Simulation summary

Si₂Ge≡Ge• centre near the SiO2/relaxed Si0.25Ge0.75(001) interface, 0.9 Å into the Si0.25Ge0.75 from interface 1, total charge +1, reaction: Ge-H + H on an anion → bare Ge + H2 / r2SCAN (remark: one path at one site in one model; the reactants have a lower arrangement; the same calculation in HSE06 missed its lab check) / E_a (forward): 0.24 eV / E_FS − E_IS: -0.28 eV
near-interface Ge dangling bond backed by three Ge, GeO2 on Ge(001), 1.5 Å into the Ge from interface 2, total charge 0, reaction: Ge-H → H in one of that atom's back bonds / RPBE (remark: one path at one site in one model; not checked against measurements) / E_a (forward): 0.88 eV / reverse reaction barrier: 0.32 eV / E_FS − E_IS: 0.55 eV
dangling bond on an As atom back-bonded to one As, one Ga and one In, near the interface between Al2O3 and In0.5Ga0.5As(001) terminated by As, 1.3 Å into the In0.5Ga0.5As from interface 1, the upper As-terminated (001) face of In0.5Ga0.5As against Al2O3, total charge 0, reaction: As-H + HF → As-F + H2 / r2SCAN (remark: one path at one site in one model; an end point may not be fully relaxed; more than one step, with one saddle converged; the path dips below its start; not checked against measurements) / E_a (forward): 1.32 eV
near-interface O vacancy in SiO2/4H-SiC(11-20), 0.0 Å into the amorphous SiO2 from interface 1, total charge 0, reaction: Si-Si + H2O → Si-OH + H-Si / HSE06 (remark: one path at one site in one model; an end point may not be fully relaxed; may include a change elsewhere in the stack; the path dips below its start; not checked against measurements) / E_a (forward): 1.21 eV / E_FS − E_IS: -0.34 eV
near-interface regular Si-Si bond in Si4O5N2 on Si(001), 1.0 Å into the Si from interface 1, total charge 0, reaction: Si-Si + H2O → Si-OH + H-Si / HSE06 (remark: one path at one site in one model; not checked against measurements) / E_a (forward): 2.16 eV / reverse reaction barrier: 1.85 eV / E_FS − E_IS: 0.31 eV
O vacancy near the interface of monoclinic HfO2 with its (001) face on amorphous SiO2, 1.5 Å into the monoclinic HfO2 from interface 1, total charge +2, reaction: H in the O vacancy + H on a nearby anion → the vacancy + H2 / HSE06 (remark: one path at one site in one model; not checked against measurements) / E_a (forward): 1.67 eV / reverse reaction barrier: 0.22 eV / E_FS − E_IS: 1.45 eV
Si_db (back-bonded to two Si and one O) in the vicinity of the interface of HfO2/SiO2 on a Si(001) substrate (model no. 2), 0.5 Å into the Si from interface 1, the upper (001) face of Si against SiO2, total charge +1, reaction: Si-H + H on an anion → bare Si + H2 / HSE06 (remark: one path at one site in one model; the reactants have a lower arrangement; this method missed its lab check) / E_a (forward): 0.85 eV / E_FS − E_IS: 0.13 eV
V_O near the a-Al2O3/a-InGa3Zn2O8 interface, 1.7 Å into the amorphous InGa3Zn2O8 from interface 2, total charge 0, reaction: the O vacancy + H2 → 2 H on its cations / HISS (remark: one path at one site in one model; an end point may not be fully relaxed; not checked against measurements) / E_a (forward): 1.22 eV / reverse reaction barrier: 1.45 eV / E_FS − E_IS: -0.23 eV
near-interface N-Si2 dangling bond in the Si2N2O/Si(001) system, 4.6 Å into the amorphous Si2N2O from interface 1, total charge 0, reaction: N-H + H′2 → N-H′ + HH′ / HSE06 (remark: one path at one site in one model; not checked against measurements) / E_a (forward): 1.69 eV / reverse reaction barrier: 1.69 eV / E_FS − E_IS: 0.00 eV
Ga DB (As_2O back-bonded) near Al2O3/GaAs(001) with Ga termination, 0.8 Å into the GaAs from interface 1, the upper cation-terminated (001) face of GaAs against Al2O3, total charge 0, reaction: Ga-H → H in one of that atom's back bonds / RPBE (remark: one path at one site in one model; not checked against measurements) / E_a (forward): 1.60 eV / reverse reaction barrier: 0.32 eV / E_FS − E_IS: 1.28 eV
a regular In-O bond near the interface of amorphous Al2O3 on bixbyite In2O3(001), 0.3 Å into the amorphous Al2O3 from interface 1, total charge 0, reaction: In-O + H2 → In-H + H-O / r2SCAN (remark: one path at one site in one model; the bonds that change differ from those named; not checked against measurements) / E_a (forward): 0.23 eV
Si_2Ge≡Si• center near the nitrided SiO2/Si0.75Ge0.25(110) interface (Si0.75Ge0.25 strained to match Si), 0.9 Å into the Si0.75Ge0.25 from interface 2, total charge 0, reaction: Si• + H2 → Si-H + H / LC-ωPBE (remark: one path at one site in one model; the released atom ends up bonded, not free; the same calculation in HSE06 missed its lab check) / E_a (forward): 1.30 eV / reverse reaction barrier: 1.10 eV / E_FS − E_IS: 0.20 eV
host Ga-O bond close to the interface of an amorphous HfO2 film on amorphous InGaZn4O7, 2.1 Å into the amorphous InGaZn4O7 from interface 1, total charge 0, reaction: Ga-O + H2 → Ga-H + H-O / r2SCAN (remark: one path at one site in one model; not checked against measurements) / E_a (forward): 0.25 eV
near-interface N-Si2 dangling bond in the Si3N4/Si(001) system, 0.1 Å into the amorphous Si3N4 from interface 1, total charge 0, reaction: N-H → bare N + H in a nearby bond / HISS (remark: one path at one site in one model; not checked against measurements) / E_a (forward): 2.71 eV / reverse reaction barrier: 0.96 eV / E_FS − E_IS: 1.74 eV
Si dangling bond backed by two Si and one Ge near the interface of the HfO2/SiO2 stack on Si0.75Ge0.25(001) strained to Si, 0.4 Å into the Si0.75Ge0.25 from interface 1, the upper (001) face of Si0.75Ge0.25 against SiO2, total charge 0, reaction: Si• + H2 → Si-H + H / HISS (remark: one path at one site in one model; the released atom ends up bonded, not free; the same calculation in HSE06 missed its lab check) / E_a (forward): 1.33 eV
Hf2=O• dangling bond near the a-HfO2/1L WS2 interface, 1.1 Å into the amorphous HfO2 from interface 2, total charge 0, reaction: O-H + H′2 → O-H′ + HH′ / r2SCAN+rVV10 (remark: one path at one site in one model; not checked against measurements) / E_a (forward): 2.77 eV / reverse reaction barrier: 2.77 eV / E_FS − E_IS: 0.00 eV
an O vacancy near the interface of amorphous Al2O3 on amorphous In3GaZn2O8, 2.1 Å into the amorphous Al2O3 from interface 2, total charge +2, reaction: H in the O vacancy + H on a nearby anion → the vacancy + H2 / HSE06 (remark: one path at one site in one model; the reactants have a lower arrangement; not checked against measurements) / E_a (forward): 0.81 eV / E_FS − E_IS: 0.09 eV
missing O atom near the interface of noncrystalline SiO2 with the β-Ga2O3(010) surface, 0.8 Å into the β-Ga2O3 from interface 1, total charge +1, reaction: H in the O vacancy → the vacancy + H on a nearby anion / HISS (remark: one path at one site in one model; may include a change elsewhere in the stack; not checked against measurements) / E_a (forward): 1.99 eV
V_O near the a-Al2O3/a-InGaZnO4 interface, 2.5 Å into the amorphous InGaZnO4 from interface 2, total charge +2, reaction: H in the O vacancy + H on a nearby anion → the vacancy + H2 / r2SCAN (remark: one path at one site in one model; an end point may not be fully relaxed; the reactants have a lower arrangement; not checked against measurements) / E_a (forward): 0.97 eV / E_FS − E_IS: 0.15 eV
host-network oxygen near the interface of a-InGaZn4O7 covered by a-Al2O3, 1.3 Å into the amorphous Al2O3 from interface 2, total charge +1, reaction: O-H → H on another O, sought towards the channel's middle / r2SCAN (remark: one path at one site in one model; the reactants have a lower arrangement; not checked against measurements) / E_a (forward): 0.24 eV
host-network oxygen near the interface of a-InGaZnO4 covered by a-SiO2, 0.1 Å into the amorphous SiO2 from interface 2, total charge +1, reaction: O-H → H on another O, sought towards the channel's middle / HISS (remark: one path at one site in one model; not checked against measurements) / E_a (forward): 0.87 eV / reverse reaction barrier: 1.32 eV / E_FS − E_IS: -0.45 eV
host-network oxygen near the interface of a-In2O3 covered by a-HfO2, 1.0 Å into the amorphous HfO2 from interface 1, total charge +1, reaction: O-H → H on another O, sought towards the channel's middle / HISS (remark: one path at one site in one model; the start is hardly a minimum; not checked against measurements) / E_a (forward): 0.03 eV / E_FS − E_IS: -0.66 eV
near-interface Ga dangling bond with three N back-bonds at SiO2 on both polar faces of GaN, 0.7 Å into the GaN from interface 1, the Ga face, (0001), of GaN against SiO2, total charge 0, reaction: Ga-H + H′2 → Ga-H′ + HH′ / RPBE (remark: one path at one site in one model; an end point may not be fully relaxed; more than one step, with one saddle converged; not checked against measurements) / E_a (forward): 0.65 eV
an N dangling bond (backed by two Si) near the interface of Si3N4 on the polar faces of Al0.25Ga0.75N, 5.2 Å into the amorphous Si3N4 from interface 1, the metal face, (0001), of Al0.25Ga0.75N against Si3N4, total charge 0, reaction: N• + H2 → N-H + H / r2SCAN+rVV10 (remark: one path at one site in one model; not checked against measurements) / E_a (forward): 0.63 eV / reverse reaction barrier: 0.73 eV / E_FS − E_IS: -0.10 eV
a regular O atom near the interface of amorphous Al2O3 on ZnO(11-20), 0.5 Å into the amorphous Al2O3 from interface 1, total charge +1, reaction: O-H → H on another O, sought towards the channel's middle / HISS (remark: one path at one site in one model; not checked against measurements) / E_a (forward): 0.46 eV / reverse reaction barrier: 0.15 eV / E_FS − E_IS: 0.32 eV
interface between SiO2 and Si(110), Si dangling bond (backed by three Si, a centre of the Pb family) near the interface, 0.9 Å into the Si from interface 1, total charge 0, reaction: Si• + HF → Si-F + H / HISS (remark: one path at one site in one model; the released atom ends up bonded, not free; not checked against measurements) / E_a (forward): 1.20 eV / reverse reaction barrier: 1.29 eV / E_FS − E_IS: -0.09 eV
host-network oxygen near the interface of a-InGaZnO4 covered by a-HfO2, 4.0 Å into the amorphous InGaZnO4 from interface 1, total charge +1, reaction: O-H → H on another O, sought towards the channel's middle / r2SCAN (remark: one path at one site in one model; may include a change elsewhere in the stack; the start is hardly a minimum; the reactants have a lower arrangement; the start differs between HSE06 and r2SCAN; not checked against measurements) / E_a (forward): 0.00 eV / E_FS − E_IS: -0.70 eV
near-interface Ga dangling bond with three N back-bonds at SiO2 on both polar faces of Al0.25Ga0.75N, 0.6 Å into the Al0.25Ga0.75N from interface 1, the metal face, (0001), of Al0.25Ga0.75N against SiO2, total charge 0, reaction: Ga• + H2 → Ga-H + H / LC-ωPBE (remark: one path at one site in one model; the H2 is bound to the site; the released atom ends up bonded, not free; not checked against measurements) / E_a (forward): 1.02 eV / reverse reaction barrier: 1.01 eV / E_FS − E_IS: 0.01 eV
O vacancy near the interface of an amorphous Al2O3 layer on a MoS2 monolayer, 1.5 Å into the amorphous Al2O3 from interface 1, total charge +1, reaction: H in the O vacancy → the vacancy + H on a nearby anion / r2SCAN+rVV10 (remark: one path at one site in one model; not checked against measurements) / E_a (forward): 2.56 eV / reverse reaction barrier: 1.29 eV / E_FS − E_IS: 1.27 eV
a Si dangling bond (backed by three O) near the interface of SiO2 on Si0.5Ge0.5(001) strained to Si, 3.6 Å into the amorphous SiO2 from interface 2, total charge 0, reaction: Si• + H2O → Si-OH + H / HSE06 (remark: one path at one site in one model; an end point may not be fully relaxed; more than one step, with one saddle converged; the path dips below its start; not checked against measurements) / E_a (forward): 0.53 eV